When pentakis(dimethylamido)tantalum adsorbed on disordered RuO2 layer on Ru(0001), with 3.8 OH per nm² (a model of ruthenium's native oxide) (1.57 nm² cell, gas at 10 Pa) is calculated with transition-state theory on optB88-vdW//r²SCAN+rVV10 (remark: not checked against measurements; its electronic state is in doubt; one patch of a glass that a learned potential made), the log10 of the equilibrium fractional coverage by the intact molecule, ignoring reactions (250 °C) is 0.0.
When MoCl5 adsorbed on a full inhibitor layer of aniline (bound by aniline → C6H6N* + ½ H2; 3.9 per nm²), less one molecule per cell, on Mo(110), with half a layer of O in threefold hollows (2×1) (1.82 nm² cell, gas at 10 Pa) is calculated with transition-state theory on rev-vdW-DF2//r²SCAN+rVV10 (remark: not checked against measurements; the adsorbed precursor is ionized, so this holds only at about one per cell; with estimated vibrations), the log10 of the equilibrium fractional coverage by the intact molecule, ignoring reactions (400 °C) is -6.1.
When tetrakis(ethylmethylamido)hafnium adsorbed on a full inhibitor layer of aniline (bound by aniline → C6H6N* + ½ H2; 2.7 per nm²) on bare W(110) (1.48 nm² cell, gas at 10 Pa) is calculated with transition-state theory on optB88-vdW//r²SCAN+rVV10 (remark: not checked against measurements; with estimated vibrations), the log10 of the equilibrium fractional coverage by the intact molecule, ignoring reactions (250 °C) is -5.6.
When bis(ethylcyclopentadienyl)ruthenium adsorbed on a full inhibitor layer of bis(dimethylamino)dimethylsilane (bound by SiMe2(NMe2)2 + H* → SiC4H12N* + C2H7N; 2.0 per nm²) on amorphous MoO3 with 4.1 × 10¹⁴ OH/cm² (model of Mo native oxide) (1.46 nm² slab cell, gas phase at 10 Pa) is calculated with transition-state theory on optB88-vdW//r²SCAN+rVV10 (remark: not checked against measurements; one patch of a glass that a learned potential made; with estimated vibrations), the log10 of the equilibrium fractional coverage by the intact molecule, ignoring reactions (250 °C) is -5.5.